slab of GaN with SiO₂-covered polar faces, Ga atom (bonded to 2 N at 1.89 to 1.95 Å and 2 O at 1.96 to 2.00 Å; 2.0 Å from the defect's centre; 0.8 Å into the GaN from the interface at the Ga face (0001) of GaN) at an N vacancy (charge +1; 1.3 Å into the GaN from the interface at the Ga face (0001) of GaN) in a stack / HSE06 hybrid DFT (remark: one small model of the interface; atoms move off their sites) / q_Ga (IAO, ground state) 1.04 e